First-principles data

compound	symmetry	system	theory	remark	surface energy [J/m²]
vacancy-ordered double perovskite cesium hexaiodostannate(1 1 1) slab	-	13.3-Å-thick slab	PBE	doubtful: it includes the strain energy of another functional's geometry	0.07
MgSnAs2	R3m	(11-20) surface, 4.3 Å film	PET-OMAD-S (machine-learned potential)	-	0.47